Calculated properties

1. rhombohedral ordered Cd₀.₇₅Hg₀.₂₅S₀.₅Se₀.₅ in R3m, +2.25% shear strain between [0001] and [11-20]: DFT-PBEsol lowest optical phonon at the zone centre (negative if imaginary) 21.04 cm⁻¹
2. Cd4HgZnSe6 in P3m1: DFT-HSE06 volume 28.1 Å³ per atom
3. orthorhombic Ca₂Mg₂AsS₂Cl in Imm2: r2SCAN+D3(BJ) (remark: without LO-TO splitting) highest zone-center phonon 322 cm⁻¹
4. tetragonal Li₂HgS₂ (lithium mercury sulfide) in I4/mmm: DFT-PBEsol electron effective mass 0.37 electron masses
5. tetragonal InAl₂P₂N in I-4m2: mTASK hole mass (harmonic mean over directions) 0.325 m_e
6. trigonal ordered Hf₀.₈Zr₀.₂S₁.₈Te₀.₂ in P3m1: HSE06+D3(BJ) bulk modulus 44 GPa
7. La2AuAg3 in Pmm2, at 1 GPa: DFT-PBEsol density of states within about 0.2 eV of the Fermi level 0.851 states/eV per atom
8. hexagonal RbBrF₂ in P6₃/mmc, -2% biaxial strain in the (0001) plane: DFT-PBEsol energy relative to the unstrained cell 1.401 meV/atom, mean in-plane stress, positive in tension -0.372 GPa